DFT results

According to PBEsol, Al2AuNi3 [P6/mmm] (keeping the Ni3AuIn2 lattice) (remark: doubtful) has a near-Fermi-level density of states (DOS, window half-width ≈ 0.2 eV) of 0.813 states/eV per atom and a largest on-site spin moment of 0.000 μ_B. At the r2SCAN level, Co2Si3Zr [I4/mmm] shows a density of 5.884 g cm⁻³, an average distance from each atom to its closest neighbor of 2.321 Å, a unit cell dimension a of 3.784 Å, a c-axis lattice parameter of 23.13 Å and a mean radius of the first coordination shell around the cobalt site of 2.232 Å. At the evGW@r2SCAN level, Al8As4GaInP6 [Pm] (under biaxial strain of -0.75% in the (001) plane) shows a calculated minimum direct band gap of 2.038 eV. According to r2SCAN, NbRh2Zn [I4/mmm] (+3.6% shear strain between [001] and [110]) has a reflectance R at λ = 589 nm of 54.74 %, a refractive index at 589 nm of 4.704, an Im(ñ) at 589 nm of 3.006, a refractive index at 193 nm of 1.146 and an Im(ñ) at 193 nm of 2.464.